gaseous Zn(SH)⁻, singlet, anion of: (sulfanyl)zinc by ωB97X-D3(BJ) → Zn-S distance 2.527 Å